Computed values

Li2Na2SeTe [P4mm, No. 99] / DFT (r2SCAN) (remark: doubtful: two programs disagree under PBEsol) / hole mass (harmonic mean over directions): 0.726 m_e
InScSe2 [P-3m1, No. 164] / PET-MAD-S 1.6 (machine-learned potential) / volume: 26.1 Å³/atom